First-principles data

Formula	Space group	Case	Method	Remark	Result
amorphous SiCN:H with a hydrogen content of 21 at.% (simulation cell Si46N32C26H28)	-	reaction Si-H + H2 → Si-H + H2 of one molecule with one Si-H bond, at one 1.49 Å bond picked as typical, with the attacked Si bonded to 1 H, 2 N and 1 C, and the leaving H to 1 Si	r2SCAN+rVV10	this method missed its lab check on reaction energies; the glass is a bond-switching model; this glass's gap and easiest reactions may be those of defects; an exchange, so it measures only a rearrangement of the glass	reaction energy (relative to the gas-phase molecule and pristine glass, by-product in the gas phase, negative if exothermic) 0.00 eV
interstitial O near the interface of SiO2 on the polar faces of Al0.25Ga0.75N	-	2.4 Å into the Al0.25Ga0.75N from interface 2, the N face, (000-1), of Al0.25Ga0.75N against SiO2, bonded to 2 Al + 2 Ga at charge +2, bonded to 2 Al + 1 Ga at charge -2, Fermi level at the VBM of Al0.25Ga0.75N, against O2 molecules	HISS	one site in one model; not checked against measurements	E_f (q = 0) 0.39 eV; E_f (q = -1) 3.71 eV
monoclinic ZrO2	P21/c	Tc on Zr's site, charge -3, spin 1, about C1 symmetry, nucleus: Tc with 4 O at 1.98 to 2.13 Å and 2 Zr at 2.71 to 2.75 Å, part of the defect and with the most spin	HSE06	transition-metal guests' couplings missed their lab check; this charge is never the stable one; the ground state is unsure; the orbital term is left out, and may be large	smallest-magnitude principal value of the ⁹⁹Tc hyperfine tensor -172 MHz; middle-magnitude principal component of the technetium-99 hyperfine interaction -360 MHz; ⁹⁹Tc HFC tensor principal component (largest in magnitude) -383 MHz; core-polarization correction to a_iso(⁹⁹Tc) -81.1 MHz
CuAu-ordered GaAlAs2	P-4m2	Pd_Al center, an ordered alloy	r2SCAN	-	nearest-neighbour distance d_NN of Pd (neighbour: As), charge -2 2.43 Å; displacement of Pd from the lattice site in charge state -2 0.03 Å
beta-Ga2O3	C2/m	Ir_Ga center, in its lowest form at each charge	HSE06	not checked against measurements	lowest eigenvalue of the elastic dipole tensor in charge state 0 (positive for lattice expansion) 2.0 eV; intermediate eigenvalue of the elastic dipole tensor in charge state 0 (positive for lattice expansion) 4.6 eV; P_1 in the 0 charge state (elastic dipole principal values ordered P_1 ≥ P_2 ≥ P_3, positive for dilatation of the crystal) 5.5 eV
the reaction HCOOH* → COOH* + H* on Mo(321) precovered with 3.6 N(CH3)2 per nm²	-	1.11 nm² cell	harmonic transition-state theory on RPBE//rev-vdW-DF2	-	log10 k_fwd (s⁻¹) at 200 °C 13.0; log10 k_fwd (s⁻¹) at 300 °C 13.1; log10 k_fwd (s⁻¹) at 400 °C 13.1; log10 of the site-normalized backward rate constant in s⁻¹ at unit coverages, 300 °C 3.4
Pca2₁ HfO2 with 6.25% La on cation sites, compensated by vacancies on 1.56% of O sites	-	(001) film at 0% biaxial strain, one quasi-random Hf30La2O63 cell, single domain, axis 1 the long one and 3 along the polarization as counted from fluorite	r2SCAN+rVV10	-	electronic (clamped-ion) part of the piezoelectric coefficient e33 0.58 C m⁻²; e33 (internal-strain contribution) -2.03 C m⁻²; C33 (clamped-ion) 436 GPa
amorphous indium gallium oxide with an atomic In:Ga ratio of 3:1	-	O atom (bonded to 2 In and 1 Ga at 1.90 to 2.14 Å), defect-free, quenched sample 8	HSE06 on r2SCAN geometries	such values missed their lab check; a learned potential made the glass	NQCC C_Q for ¹⁷O 4.63 MHz
amorphous Ga-Zn oxide (Ga:Zn = 1:2)	-	O atom (bonded to 1 Ga and 3 Zn; 2.86 Å from the defect) at an O vacancy with one H 3.9 Å away (charge -1; as H on metal; the missing O was bonded to 1 Ga and 3 Zn; the metals nearest to the vacant site are Zn at 1.5 Å, Zn at 1.6 Å, Zn at 1.8 Å, Zn at 2.0 Å and Zn at 3.3 Å)	r2SCAN	such values missed their lab check; a learned potential made the glass; metals trap two of the electrons, and in HSE06 such forms are almost never as stable as charge +1	NQCC C_Q for ¹⁷O 3.99 MHz; quadrupolar asymmetry 0.73
near-interface hydrogen interstitial in SiO2/4H-SiC(1-100)	-	1.7 Å into the amorphous SiO2 from interface 1, bonded to 1 O at charge +1, bonded to 1 O at charge -1, Fermi level at the VBM of 4H-SiC, against H2 molecules	HSE06	one site in one model; not checked against measurements	E_f (q = +1) -0.97 eV
the reaction Ni(acac)2(g) + 1/2 Si2H6(g) → NiSi(s) + 2 Hacac(g) + 1/2 H2(g)	-	Hacac: acetylacetone (enol), acac: acetylacetonate	RPBE//rev-vdW-DF2	this method missed its lab check, putting depositions too far uphill	electronic energy change of the reaction, ΔE -1.62 eV; Gibbs free energy change at 200 °C for gaseous reactants and products each at 1 bar -2.28 eV; Gibbs free energy change at 300 °C for gaseous reactants and products each at 1 bar -2.42 eV; Gibbs free energy change at 400 °C for gaseous reactants and products each at 1 bar -2.56 eV
C_Ga near the Si3N4/GaN polar-face interfaces	-	3.7 Å into the GaN from interface 1, the Ga face, (0001), of GaN against Si3N4	r2SCAN	one site in one model; shallow levels aren't counted	stable defect charge at E_F − E_V = 0, with E_V that of GaN 2 e; charge state with the lowest formation energy for E_F at the CBM of GaN 0.00 e
cation–anion codoped Pca2₁ Hf0.5Zr0.5O2 (Al on 6.25% of cation sites, F on 3.12% of anion sites)	-	stress-free, one quasi-random Hf15Zr15Al2O62F2 cell	HSE06	-	tr(ε^S)/3 (static, relative) 22.8; static dielectric tensor component ε_11 at fixed strain, with 1 along the long axis a 18.9; static dielectric tensor component ε_22 at constant strain 24.5; ε_33^S (static, polar axis c) 25.1
GaAs(110) with all Ga on-top sites singly occupied by OH and all As on-top sites by H	-	band of the O-H stretch of hydrogen-bonded OH bonded to Ga (one mode per cell) at the reacting site after the step O-H* + MoO2Cl2 → O-MoO2Cl* + HCl, 1.4 nm² cell	rev-vdW-DF2	not checked against measurements; the product may have lower forms	out-of-plane IR intensity per cell 60 km/mol
tetragonal tungsten silicide WSi2	I4/mmm	Pd impurity, rich limits set by the pure elements or spontaneous vacancies, ignoring other compounds	optB86b-vdW on r2SCAN geometries	the same calculation in r2SCAN missed its lab check; may not be converged with the cell's size; this route is in doubt	activation energy for W-vacancy-mediated diffusion at equilibrium under W-rich conditions, referenced to the most stable site 9.57 eV; equilibrium activation energy for diffusion by the Si vacancy mechanism, relative to its most stable site (W-rich limit) 2.21 eV; equilibrium activation energy for diffusion by the W vacancy mechanism, relative to its most stable site (Si-rich limit) 8.09 eV; activation energy for Si-vacancy-mediated diffusion at equilibrium under Si-rich conditions, referenced to the most stable site 3.50 eV
diffusion of the interstitial C along the coincidence interface of RuAl(110) with O-terminated α-quartz SiO2(0001)	-	matched at 10:6 surface cells, rotated by 0°, SiO2 strained by 1.1% and -1%	r2SCAN	this method missed its lab check; an idealized interface; some host atoms leave their sites in the lowest form; the host has moments that may be an artifact; not relaxed in its magnetic state; the interface was relaxed in a higher electronic state	ΔE_seg (reference: same defect in bulk RuAl, negative = segregation favored) -0.80 eV
hexagonal La2O3	P-3m1	(Ge_La–F_O) defect complex, in its lowest form at each charge	HSE06	its two charges lie on unlike sites or axes; not checked against measurements	CTL (+2/0) referenced to the valence band edge, cell volume changed hydrostatically by -1.5% 3.381 eV; CTL (+2/0) referenced to the valence band edge, cell volume changed hydrostatically by +1.5% 3.353 eV; defect level E(+2/0) − E_v, (001) biaxial strain of -2% 3.495 eV; defect level E(+2/0) − E_v, (001) biaxial strain of +2% 3.147 eV; thermodynamic transition level (+2/0) relative to the valence band maximum, uniaxial stress along [100] giving -1% strain, energetically preferred orientation 3.348 eV; thermodynamic transition level (+2/0) relative to the valence band maximum, uniaxial stress along [100] giving +1% strain, energetically preferred orientation 3.347 eV
protonolysis reaction WO2(NH2)Cl(g) + NH3(g) → WO2(NH2)2(g) + HCl(g)	-	-	r2SCAN-D4//ωB97X-D3(BJ)	the same calculation in ωB97M-V missed its lab check on transition metals' reaction enthalpies	enthalpy change of the reaction at 298 K 57.4 kJ/mol
wurtzite ZnO	-	(Mg_Zn–Li_Zn) defect complex, charge 0, spin 1/2, about Cs symmetry, nucleus: O with 1 Li at 1.88 Å and 3 Zn at 1.94 to 1.95 Å, 3.41 Å from the atom with the most spin, mean of 2 alike	r2SCAN on HSE06 geometries	-	quadrupolar coupling constant χ of oxygen-17 2.88 MHz; spin density integrated over the atom's Voronoi cell 0.025 electrons
amorphous indium gallium oxide with an atomic In:Ga ratio of 1:1	-	In atom (bonded to 5 O at 2.05 to 2.38 Å), defect-free, quenched sample 6	HSE06 on r2SCAN geometries	such values missed their lab check, which had only other elements; a learned potential made the glass	C_Q (e²qQ/h) of ¹¹⁵In -91 MHz
α-cristobalite SiO2(101) surface with 4.9 single silanol groups per nm²	-	band of the O-H stretch of weakly hydrogen-bonded OH bonded to Si (the lower in wavenumber of 2 such; one mode per cell) at the reacting site before the step O-H* + InMe3 → O-InMe2* + CH4, 1.6 nm² cell	r2SCAN+rVV10	-	average length of the stretching bonds 0.968 Å; bond-parallel Cartesian force constant k_∥ between the two bonded atoms 47.1 eV/Å²; d(H···O) 2.30 Å
Li-doped rocksalt ZnO with 8.33% cation substitution and charge-compensating vacancies on 4.17% of the oxygen sites	-	stress-free, one quasi-random Zn44Li4O46 cell	PBEsol	the same calculation in r2SCAN+rVV10 missed its lab check	energy relative to the wurtzite phase 154.7 meV per formula unit
F_i in a-In-Zn-O (In:Zn = 1:2)	-	mean over sites	DD-PBE0 + transition-state theory with r2SCAN prefactors	a learned potential made the glass; not checked against measurements; a lower hop is often missed; one hop doesn't show how mobile it is	log10 of the F hopping rate in s⁻¹ over the lowest barrier, charge state -1, at 100 °C -0.3; log10 of the F hopping rate in s⁻¹ over the lowest barrier, charge state -1, at 250 °C 3.5; log10 of the F hopping rate in s⁻¹ over the lowest barrier, charge state -1, at 400 °C 5.6
hexagonal Ru	P6_3/mmc	yttrium diffusion by exchange with a vacancy, on Ru's site, paired with a vacancy of Ru	r2SCAN	not checked against measurements	E_m in the (001) plane 2.36 eV; upper bound on the migration barrier for three-dimensional diffusion 2.37 eV; impurity–vacancy binding energy (positive if attractive) 0.93 eV
alpha-Al2O3	-	(H_i–Zn_Al) defect complex, net spin 0 μB at charge 0 and 1 μB at charge -1, in a metastable form at charge -1	HSE06	one charge is never the lowest (negative U)	acceptor ionization energy (0/−1) 6.90 eV; (0/−1) charge transition level below the CBM 1.21 eV
Ni(CO) adsorbed on the (100) facet of NiAl with Al as the terminating layer	-	-	optB88-vdW//rev-vdW-DF2	the same calculation in rev-vdW-DF2 missed its lab check	E_form using solid Ni and CH4, H2O and H2 gases as references 0.34 eV
H_i in a-In-Ti-O (In:Ti = 5:1)	-	-	HSE06 (relaxed in HSE06)	a learned potential made the glass; probably too shallow; leaves out levels buried in the valence band	σ_sites of the occupied KS H level, charge -1 0.17 eV
SiMe3(OMe) adsorbed on bare monoclinic HfO2(-111)	-	coverage 0.76 per nm², intact	RPA@PBEsol//r2SCAN+rVV10	not checked against measurements	adsorption energy (negative if bound) -1.16 eV
gaseous Si(NH2)(OMe)2	-	name: amidodimethoxosilicon	binary-encounter-Bethe (BEB) theory on G0W0 levels//ωB97X-D3(BJ)	not checked against measurements	incident electron energy at maximum ionization cross section 78 eV
the transition state in the aqueous cleavage of the Si-O bond of SiH(CH3)2-OSiH3 (a cluster model of a silylated oxide or low-k film) by H3PO4	-	3 further explicit waters, etchant at 1 mol/L, direct path with no adduct; at this point: Si-O forms, Si-O breaks and 2 H transfers	ωB97M-V/SMD//B3LYP-D4	-	bond order (Wiberg) of the Si–O linkage to the departing fragment 0.43; IAO charge on the central Si atom 1.33 e; IAO charge q(O) of the leaving atom -0.93 e; Wiberg bond index of the forming Si–O bond 0.31
tetragonal Hf0.5Zr0.5O2:Ca,Ta (P42/nmc, 3.12% Ca and 6.25% Ta relative to all cations)	-	stress-free, one quasi-random Zr15Hf14Ta2CaO64 cell	HSE06	not checked against measurements; the tetragonal cell is distorted, and is tetragonal only on average	ε_∞ (mean) 4.60
gaseous Ru(vtms)(CO)3⁺	-	doublet, cation of: tricarbonyl(vinyltrimethylsilane)ruthenium	ωB97X-D3(BJ)	-	Hirshfeld spin population ρ_s of each carbonyl 0.01